First-principles data

According to r2SCAN50, a neutral Li interstitial in MgLu2TiO6 (P21/c) (40-atom cell) has a calculated gap between the highest occupied and lowest unoccupied levels of 5.076 eV, a total magnetic moment per cell of 1 Bohr magnetons and a highest spin magnetic moment among all atomic sites of 0.737 Bohr magnetons.
According to HSE06 hybrid DFT, the neutral V$_{\mathrm{Ga}}$ defect (site 2 of 2) in trigonal GaBP$_{2}$ (#156) (32-atom cell) has a calculated gap between the highest occupied and lowest unoccupied levels of 0.000 eV.
According to rev-vdW-DF2, the neutral V$_{\mathrm{Ba}}$ defect in cubic BaSi$_{2}$ (48-atom cell) has a calculated gap between the highest occupied and lowest unoccupied levels of 0.000 eV.
At the r2SCAN+rVV10 level, rhombohedral Al$_{2}$In$_{2}$BAs$_{5}$ (#160) shows a calculated gap between the highest occupied and lowest unoccupied levels of 0.000 eV.
At the HSE06 hybrid DFT level, the neutral V$_{\mathrm{Si}}$ defect (site 2 of 5) in rhombohedral Ge$_{4}$Si$_{7}$C (#146) (24-atom cell) (remark: doubtful: the moment doesn't fit the electron count, so bands are partly filled on this k-mesh) shows a calculated gap between the highest occupied and lowest unoccupied levels of 0.000 eV, a total magnetic moment per cell of 1.25 Bohr magnetons and a highest spin magnetic moment among all atomic sites of 0.188 Bohr magnetons.
At the HSE06 hybrid DFT level, the Sn$_{\mathrm{Ga}}$ defect (site 8 of 8) in triclinic ordered GaAs$_{0.75}$Sb$_{0.25}$ (#1) (1 in 16) shows a calculated gap between the highest occupied and lowest unoccupied levels of 0.000 eV.
At the DFT (PBEsol) level, the F$_{\mathrm{O}}$ defect (site 2 of 4) in monoclinic NbFeO$_{4}$ (#12) (1 in 24) (remark: not the ground state) shows a calculated gap between the highest occupied and lowest unoccupied levels of 0.033 eV.
At the DFT (PBEsol) level, Sb substituting for Mg in Mg2PN3 (Cmc21) (1 in 16) shows a calculated gap between the highest occupied and lowest unoccupied levels of 0.354 eV.